First-principles data

Sc3HfC2S2 (P3m1), (11-20) slab, 6.8 Å film by GGA-PBEsol → vacuum work function 3.23 eV
Ta2O5 (Pmmn) by WC → calculated maximum gap around the Fermi energy 2.309 eV, calculated ε(lowest unoccupied) − ε(highest occupied) 2.309 eV [experiment: Ta2O5 (phase not stated): band gap 4.2 eV (300 K)]